DFT results

| compound | functional | shortest distance to an Rh atom at the bottom of the step [Å] | AIM atomic charge at the step's foot [e] | absolute Hirshfeld spin magnetic moment at the base of the step [μ_B] |
|---|---|---|---|---|
| single magnesium adatom at an A-type step, with its square microfacet, on Rh(111) | PBEsol | 2.66 | 1.38 | 0.00 |